Simulation summary

[r²SCAN] a-InGaZnO4 (low density, 4.75 g/cc), O atom (neighbours Ga at 1.83 Å (which has 4 O), Zn at 2.03 Å (4 O), In at 2.08 Å (4 O); 2.61 Å from the defect) at interstitial H (charge -1; as H on metal; nearest metals Zn at 1.7 Å, In at 2.1 Å, Zn at 2.9 Å, In at 2.9 Å and Ga at 3.3 Å) (remark: such values missed their lab check; a learned potential made the glass; usually not the lowest form at this charge): ¹⁷O NMR quadrupolar coupling parameter C_Q = 5.32 MHz, quadrupolar asymmetry parameter ηQ = 0.36